DFT results

When strontium azide (#70) is calculated with r²SCAN (remark: of the electrons alone, at long wavelengths), the double refraction is 0.358.
We ran rev-vdW-DF2 on gallium nitride and found that its ΔEf is -0.56 eV/atom. In the lab, GaN (P63mc) shows a formation enthalpy of -37.7 kcal/mol, or -0.817 eV/atom (N2 equilibrium pressure).